DFT results

Calculations on the Sr-Hf-Pd compound SrHfPd2 [P4/mmm] with optB88-vdW (remark: doubtful: it includes the strain energy of another functional's geometry) yield a heat of formation of -0.72 eV atom⁻¹.

With WC, we obtain for barium palladium oxide (Ba3PdO4) [I4/mmm] a heat of formation of -2.24 eV atom⁻¹.

Calculations on the Fe-Co-Ni compound FeCo7Ni2 [P3m1] with r2SCAN meta-GGA yield a heat of formation of -0.01 eV atom⁻¹.

With r2SCAN meta-GGA, we obtain for hafnium niobium tungsten carbide (Hf4Nb3WC6) [P1] a heat of formation of -0.86 eV atom⁻¹.

Calculations on Al3GaAs2P2 [Pm] with r2SCAN meta-GGA yield a heat of formation of -0.63 eV atom⁻¹.

Calculations on barium gallium oxide (BaGa2O4) [Fd-3m] with MS-B86bl yield a heat of formation of -1.80 eV atom⁻¹.

Calculations on zirconium boride (Zr2B) [C2/m] with rSCAN (remark: doubtful: it includes the strain energy of another functional's geometry) yield a heat of formation of -0.49 eV atom⁻¹.

Calculations on Mg2AgPd3Zn2 [Fmmm] with r2SCAN meta-GGA (remark: doubtful: it relaxed to a cell whose proportions differ from the given one's by over 8%) yield a heat of formation of -0.52 eV atom⁻¹.

With optB88-vdW, we obtain for the Ca-Cu-Sn compound CaCuSn [P-62m] (remark: doubtful: it includes the strain energy of another functional's geometry) a heat of formation of -0.42 eV atom⁻¹.

Calculations on Ag2MgGeO4 [I-4] with rSCAN (remark: doubtful: it includes the strain energy of another functional's geometry) yield a heat of formation of -1.52 eV atom⁻¹.

With MACE-MPA-0 (machine-learned potential), we obtain for Cd2Rb2OSeS [P-1] a heat of formation of -1.04 eV atom⁻¹.

With r2SCAN meta-GGA, we obtain for Ag4Te3SeS2 [Cm] a heat of formation of -0.03 eV atom⁻¹.